(2×1) Si(100) with H on every dimer atom, one each, etch step (*Si)2(*SiH)SiCl + HCl(g) → (*Si)2SiCl2 + *SiH2 (HCl breaking the Si-Si dimer bond), simulation cell with a 1.18 nm² cross-section parallel to the surface by r2SCAN+rVV10 => zero-point vibrational energy correction to the reaction energy, separated reactants to product 0.08 eV